NaMgAlH6 [R3] was studied in r2SCAN, where its binding energy of a hydrogen-like acceptor equals 252.73 meV, its orbital radius of a hydrogen-like acceptor equals 3.0 Å, its binding energy of a hydrogen-like donor equals 61.79 meV, its orbital radius of a hydrogen-like donor equals 11.8 Å and its static permittivity that screens a point charge equals 9.9.